First-principles data

According to TPSS, Ge₃Si₂Sn in I-4m2, No. 119 ((001)-plane biaxial strain: -1.5%) has a calculated energy band gap of 0.3 eV. According to DFT (LDA), 4H-Ge (applied [1-100]–[0001] shear of +1.12%) (remark: doubtful: the gap is so narrow that the bands may be crossed or inverted) has a calculated direct band gap of 0.093 eV. According to DFT-PBE, SnGe2Si2 in R3m has an enthalpy of formation of 0.1 eV per atom. At the GFN1-xTB (tight binding) level, Mo₂S₇SeW₂ in Pm, No. 6 (remark: without LO-TO splitting) shows a maximum zone-center phonon frequency (no LO-TO splitting) of 428 1/cm. At the DFT (r2SCAN) level, La2CoSnO6 in Fm-3m (at 10 GPa) shows a net spin moment of 0.3 μB/atom. At the DFT-PBE level, AlInN₃Y in P-3m1, No. 164 (ordered, space group P-3m1, 33% unlike pairs) shows a conduction-band effective mass of 0.43 mₑ. At the DFT-PBEsol level, AgNbS₃ in R3c, No. 161 (uniaxial [1-100] strain of +3.6%, laterally clamped) shows an average distance from each atom to its closest neighbor of 2.365 Å, a shortest center-to-vertex distance in the Nb coordination polyhedron of 2.308 Å and a d_max from Nb to its first coordination shell of 2.719 Å. At the DFT (r2SCAN) level, N₅Nb₄Ta in R-3m, No. 166 shows a density of states N(E) averaged over approximately EF ± 0.2 eV of 0.437 states/eV per atom.